{"compound": "TaWC2", "space_group": "P-6m2", "method": "r2SCAN meta-GGA", "volume [Å³/atom]": 10.9}
{"compound": "Zr₅N₄", "space_group": "I4/m, tetragonal", "method": "isotropic Eliashberg theory in r2SCAN", "superconducting temperature by isotropic Eliashberg theory [K]": 11.2}
{"compound": "NbRbO₂F₂", "space_group": "Pc, monoclinic", "method": "r2SCAN meta-GGA", "density [g/cm³]": 4.32, "cohesive energy [eV/atom]": 5.54}
{"compound": "NiMg₃O₄", "space_group": "I4/mmm, tetragonal", "method": "r2SCAN+U+rVV10", "energy of formation [eV/atom]": -2.61}
{"compound": "AlAsO₄ (aluminum arsenate)", "space_group": "I4₁md, tetragonal", "method": "r2SCAN meta-GGA", "lattice thermal conductivity along a at 300 K by the Boltzmann equation in r2SCAN [W/(m K)]": 26.29, "lattice thermal conductivity along b at 300 K by the Boltzmann equation in r2SCAN [W/(m K)]": 26.29, "lattice thermal conductivity along c at 300 K by the Boltzmann equation in r2SCAN [W/(m K)]": 31.06, "free path beyond which half of the heat is carried at 300 K by the Boltzmann equation in r2SCAN [nm]": 77.5, "mean lattice thermal conductivity with one isotope of each element at 300 K by the Boltzmann equation in r2SCAN [W/(m K)]": 27.91, "share of the heat-carrying phonons' scattering that is by four-phonon collisions at 300 K by the Boltzmann equation in r2SCAN [%]": 2.4}
{"compound": "KNaHCl", "space_group": "R3m", "method": "HSE06 hybrid DFT", "computed band gap [eV]": 4.87}
{"compound": "GaCd₂AgSe₂S₂ (001)", "space_group": "Cm, monoclinic", "method": "r2SCAN+rVV10", "surface energy [J/m2]": 0.44}
{"compound": "V₂GaO₄F", "space_group": "C2/m, monoclinic", "method": "r2SCAN+U", "shear modulus [GPa]": 46, "Young's modulus [GPa]": 121}
{"compound": "Al₂CS", "space_group": "P3̄m1, trigonal", "method": "HSE06 hybrid DFT", "computed least direct gap [eV]": 4.13, "density [g/cm³]": 2.45, "energy above competing phases [meV/atom]": -39}
{"compound": "ScSI", "space_group": "Pmmn", "method": "r2SCAN+rVV10", "energy of formation [eV/atom]": -1.88}
{"compound": "MnAg3", "space_group": "P4/mmm", "method": "r2SCAN meta-GGA", "energy of formation [eV/atom]": 0.03}
{"compound": "HfSc₂Se₆", "space_group": "P3̄1m, trigonal", "method": "r2SCAN+rVV10, for the best-conducting or the mean polarisation", "energy of the lowest plasmon for the best-conducting or the mean polarisation [eV]": 1.55}